DFT results

We ran r²SCAN on LiPd2Tl [I4/mmm] and found that its ρ_calc is 10.91 g/cc, its crystal binding energy relative to isolated atoms is 3.38 eV atom⁻¹ and its electronic density of states at the Fermi level N(E_F) is 0.23 per eV per atom.
We ran r²SCAN+U on CsFe2F7 [Cmcm] and found that its ρ_calc is 3.83 g/cc and its decomposition energy (negative if stable) is 11 meV atom⁻¹.
We ran r²SCAN on La4Mg2PdSi3 [Immm] and found that its ρ_calc is 5.17 g/cc, its decomposition energy (negative if stable) is 37 meV atom⁻¹, its crystal binding energy relative to isolated atoms is 4.42 eV atom⁻¹ and its electronic density of states at the Fermi level N(E_F) is 0.67 per eV per atom.
We ran r²SCAN+rVV10 on PbNb(BF4)F6 [P1] and found that its ρ_calc is 4.48 g/cc, its decomposition energy (negative if stable) is 32 meV atom⁻¹ and its crystal binding energy relative to isolated atoms is 5.05 eV atom⁻¹.
When NaPtAs [Pnma] is calculated with r²SCAN, the ρ_calc is 8.84 g/cc, the crystal binding energy relative to isolated atoms is 3.75 eV atom⁻¹ and the electronic density of states at the Fermi level N(E_F) is 0.383 per eV per atom.
When BiZnO2I [P4mm] is calculated with r²SCAN+rVV10, the ρ_calc is 7.08 g/cc, the decomposition energy (negative if stable) is 72 meV atom⁻¹ and the crystal binding energy relative to isolated atoms is 3.53 eV atom⁻¹.
We ran r²SCAN+D4 on Ta2NbBr7 [I4/mmm] and found that its ρ_calc is 5.81 g/cc and its decomposition energy (negative if stable) is 36 meV atom⁻¹.
When SrLu2PtO6 [P21] is calculated with GGA-PBE, the ρ_calc is 9.24 g/cc, the decomposition energy (negative if stable) is 63 meV atom⁻¹ and the crystal binding energy relative to isolated atoms is 5.89 eV atom⁻¹.
When CaCo [P63/mmc] is calculated with r²SCAN, the ρ_calc is 3.60 g/cc, the crystal binding energy relative to isolated atoms is 3.10 eV atom⁻¹ and the electronic density of states at the Fermi level N(E_F) is 1.078 per eV per atom.
When Cu5Sn2Te7 [C2] is calculated with GGA-PBE, the ρ_calc is 5.95 g/cc, the decomposition energy (negative if stable) is -13 meV atom⁻¹, the crystal binding energy relative to isolated atoms is 3.06 eV atom⁻¹ and the electronic density of states at the Fermi level N(E_F) is 0.31 per eV per atom.
When CsTlTiO3 [Cmcm] is calculated with r²SCAN, the ρ_calc is 5.92 g/cc, the decomposition energy (negative if stable) is 2 meV atom⁻¹ and the crystal binding energy relative to isolated atoms is 5.01 eV atom⁻¹.
When NaZrSe2 [R-3m] is calculated with HSE, the ρ_calc is 5.05 g/cc and the decomposition energy (negative if stable) is 36 meV atom⁻¹.
We ran r²SCAN on FeRh3C [Pm-3m] and found that its ρ_calc is 9.77 g/cc, its crystal binding energy relative to isolated atoms is 5.61 eV atom⁻¹ and its electronic density of states at the Fermi level N(E_F) is 0.859 per eV per atom.
When YbIr3B2 [P6/mmm] is calculated with GGA-PBE, the ρ_calc is 15.86 g/cc, the decomposition energy (negative if stable) is -12 meV atom⁻¹, the crystal binding energy relative to isolated atoms is 6.62 eV atom⁻¹ and the electronic density of states at the Fermi level N(E_F) is 0.68 per eV per atom.
When Li4RhAlGe2 [P-4m2] is calculated with r²SCAN, the ρ_calc is 4.50 g/cc, the crystal binding energy relative to isolated atoms is 3.31 eV atom⁻¹ and the electronic density of states at the Fermi level N(E_F) is 0.24 per eV per atom.
We ran r²SCAN on Cu3O4 [I41/amd] and found that its ρ_calc is 6.16 g/cc, its decomposition energy (negative if stable) is 53 meV atom⁻¹, its crystal binding energy relative to isolated atoms is 3.91 eV atom⁻¹ and its electronic density of states at the Fermi level N(E_F) is 0.13 per eV per atom.